DFT results

- Ta diffusion along the coincidence interface of Ru(0001) with Ta-terminated WC-type TaN(0001), 16:13 surface unit cells, twist angle 13.9°, in-plane strain in TaN of 2.2% and 2.2%: PBEsol (remark: the same calculation in r2SCAN missed its lab check; an idealized interface; metastable, as the host can rebuild around the defect) energy of the pair of substitutional Ta and a vacancy on Ru sites above the most stable state of Ta there 1.52 eV